{"compound": "Cl/Si(001)-(2×1) with rebonded SB-type steps", "system": "reaction SiH3(g) + Cl* → SiH3Cl(g) (abstraction by a radical) at a surface Si atom that is rebonded to a step, 4.73 nm² simulation cell", "method": "transition-state theory on rev-vdW-DF2//r2SCAN+rVV10", "remark": "r2SCAN+rVV10 missed its lab check on barriers; a barrierless path may exist", "log10 of the gas-surface reaction rate in s⁻¹ per free site at a reactant gas pressure of 1 Torr and 1000 °C": 4.7}
{"compound": "low-cristobalite SiO2(101) with 4.9 single silanol groups per square nanometre", "system": "reaction OH* + aniline → NHPh* + H2O (surface group's replacement), 1.63 nm² simulation cell", "method": "transition-state theory on r2SCAN+rVV10", "remark": "not checked against measurements", "log10 of the gas-surface reaction rate in s⁻¹ per free site at a reactant gas pressure of 1 Torr and 100 °C": -14.6, "log10 of the gas-surface reaction rate in s⁻¹ per free site at a reactant gas pressure of 1 Torr and 200 °C": -11.6, "log10 of the gas-surface reaction rate in s⁻¹ per free site at a reactant gas pressure of 1 Torr and 300 °C": -9.6, "log10 of the gas-surface reaction rate in s⁻¹ per free site at a reactant gas pressure of 1 Torr and 400 °C": -8.2, "common logarithm of the rate constant in s⁻¹ for the adsorbed reactant to cross the barrier at 100 °C": -11.7, "common logarithm of the rate constant in s⁻¹ for the adsorbed reactant to cross the barrier at 200 °C": -6.6}
{"compound": "F-terminated m-HfO2(-111) (18.3 F nm⁻²)", "system": "ligand transfer F* + SiCl4 → Cl* + SiFCl3, which hands Cl to a top Hf atom (originally bonded to 5 F and 3 O; already with 1 Cl in place of as many F), in-plane supercell area: 1.31 nm2", "method": "transition-state theory on ωB97M-V//r2SCAN+rVV10", "remark": "r2SCAN+rVV10 missed its lab check on barriers; a higher saddle may lie on the way; the products lie above the transition state; the starting surface has a lower form; the surface is metastable, as it has a lower form", "log10 of the rate of passing over the activation barrier in s⁻¹ per available site, gas reactant at 1 Torr, 150 °C": -8.5, "log10 of the rate of passing over the activation barrier in s⁻¹ per available site, gas reactant at 1 Torr, 250 °C": -6.8, "log10 of the rate of passing over the activation barrier in s⁻¹ per available site, gas reactant at 1 Torr, 350 °C": -5.7, "lg(k/s⁻¹) at 150 °C, reactant already adsorbed": -2.9, "lg(k/s⁻¹) at 250 °C, reactant already adsorbed": -0.3, "lg(k/s⁻¹) at 350 °C, reactant already adsorbed": 1.5}
{"compound": "Si0.5Ge0.5(100)-(2×1) with one H per dimer atom", "system": "etch step (*Ge)2(*GeH)SiF + HF(g) → (*Ge)2SiF2 + *GeH2 (HF breaking the Si-Ge dimer bond), bonded neighbors of one Si in the initial state: F (1.61 Å), Ge (2.38 Å), Ge (2.39 Å), Ge (2.45 Å), lateral cell area 1.22 nm²", "method": "transition-state theory on r2SCAN+rVV10", "remark": "this method missed its lab check on barriers; one random arrangement of the alloy", "log10 of the rate of passing over the activation barrier in s⁻¹ per available site, gas reactant at 1 Torr, 25 °C": -13.3, "log10 of the rate of passing over the activation barrier in s⁻¹ per available site, gas reactant at 1 Torr, 250 °C": -6.2, "log10 of the rate of passing over the activation barrier in s⁻¹ per available site, gas reactant at 1 Torr, 600 °C": -2.3, "lg(k/s⁻¹) at 25 °C, reactant already adsorbed": -8.7, "lg(k/s⁻¹) at 250 °C, reactant already adsorbed": 0.3, "lg(k/s⁻¹) at 600 °C, reactant already adsorbed": 5.1}
{"compound": "a-Si3N4 surface at coverages of 4.3 nm⁻² for NH2 and 4.3 nm⁻² for NH", "system": "etch step (*N)2Si(OH)2 + H2O(g) → (*N)Si(OH)3 + *NH (H2O breaking the Si-N back bond; once the site has reacted with 1 H2O), Si site with initial bond lengths Si-O 1.63, 1.66 Å and Si-N 1.75, 1.79 Å, breaking the 1.75 Å bond, 1.16 nm² cell", "method": "transition-state theory on rev-vdW-DF2//r2SCAN+rVV10", "remark": "r2SCAN+rVV10 missed its lab check on barriers; its edge-sharing tetrahedra may be unusually reactive; one patch of a glass that a learned potential made; one site of one small amorphous model; the surface is metastable, as it has a lower form", "log₁₀[r(1 Torr, 25 °C)/s⁻¹] for reaction from the gas phase (r per free site)": -17.7, "log₁₀[r(1 Torr, 250 °C)/s⁻¹] for reaction from the gas phase (r per free site)": -9.6, "log₁₀[r(1 Torr, 600 °C)/s⁻¹] for reaction from the gas phase (r per free site)": -5.2, "log10 of the rate constant in s⁻¹ for passage from the adsorbed state through the TS at 25 °C": -15.2, "log10 of the rate constant in s⁻¹ for passage from the adsorbed state through the TS at 250 °C": -3.7, "log10 of the rate constant in s⁻¹ for passage from the adsorbed state through the TS at 600 °C": 2.4}
{"compound": "clean p(2×2)-reconstructed Ge(100) surface with buckled dimers", "system": "etch step CH3F(g) → CH3 (on 1 Ge) + F (on 1 Ge) (CH3F breaking its C-F bond), in-plane supercell area: 1.28 nm2", "method": "transition-state theory on RPBE//r2SCAN+rVV10", "remark": "not checked against measurements", "log10 of the rate of passing over the activation barrier in s⁻¹ per available site, gas reactant at 1 Torr, 25 °C": -10.8, "log10 of the rate of passing over the activation barrier in s⁻¹ per available site, gas reactant at 1 Torr, 250 °C": -5.3, "log10 of the rate of passing over the activation barrier in s⁻¹ per available site, gas reactant at 1 Torr, 600 °C": -2.2}
{"compound": "2×1-reconstructed Ge(001), otherwise H-terminated", "system": "reaction Si2H6(g) → Si2H5* + H* (dissociative adsorption; Si2H5 goes to the Ge atom and H to the Sn atom) at the two atoms of one dimer (bare Ge and bare Sn), 2.56 nm² simulation cell", "method": "transition-state theory on rev-vdW-DF2//r2SCAN+rVV10", "remark": "r2SCAN+rVV10 missed its lab check on barriers; a lower path may exist", "log10 of the gas-surface reaction rate in s⁻¹ per free site at a reactant gas pressure of 1 Torr and 300 °C": -1.8, "log10 of the gas-surface reaction rate in s⁻¹ per free site at a reactant gas pressure of 1 Torr and 400 °C": -1.2, "log10 of the gas-surface reaction rate in s⁻¹ per free site at a reactant gas pressure of 1 Torr and 500 °C": -0.8, "common logarithm of the rate constant in s⁻¹ for the adsorbed reactant to cross the barrier at 300 °C": 5.8, "common logarithm of the rate constant in s⁻¹ for the adsorbed reactant to cross the barrier at 400 °C": 6.8, "common logarithm of the rate constant in s⁻¹ for the adsorbed reactant to cross the barrier at 500 °C": 7.5}
{"compound": "bare GaN(10-10)", "system": "etch step CHF3(g) → CF2 (near the surface, with no covalent bond to it) + F (on 1 Ga) + H (on 1 N) (CHF3 breaking its C-F bond), 0.99 nm² cell", "method": "transition-state theory on rev-vdW-DF2//r2SCAN+rVV10", "remark": "not checked against measurements", "log₁₀[r(1 Torr, 25 °C)/s⁻¹] for reaction from the gas phase (r per free site)": 0.8, "log₁₀[r(1 Torr, 250 °C)/s⁻¹] for reaction from the gas phase (r per free site)": 1.5, "log₁₀[r(1 Torr, 600 °C)/s⁻¹] for reaction from the gas phase (r per free site)": 2.1, "log10 of the rate constant in s⁻¹ for passage from the adsorbed state through the TS at 25 °C": 5.2, "log10 of the rate constant in s⁻¹ for passage from the adsorbed state through the TS at 250 °C": 8.5, "log10 of the rate constant in s⁻¹ for passage from the adsorbed state through the TS at 600 °C": 10.3}
{"compound": "clean InN(0001)-(2×2) with In adatoms", "system": "reaction H2O(g) → OH* + H* (dissociative adsorption; OH goes to the In rest atom and H to the In adatom) at an adatom and the nearest rest atom (bare In and bare In), 1.30 nm² simulation cell", "method": "transition-state theory on RPBE//r2SCAN+rVV10", "remark": "r2SCAN+rVV10 missed its lab check on barriers; its electronic state is in doubt", "log10 of the gas-surface reaction rate in s⁻¹ per free site at a reactant gas pressure of 1 Torr and 400 °C": -0.7, "log10 of the gas-surface reaction rate in s⁻¹ per free site at a reactant gas pressure of 1 Torr and 550 °C": -0.1, "log10 of the gas-surface reaction rate in s⁻¹ per free site at a reactant gas pressure of 1 Torr and 700 °C": 0.3}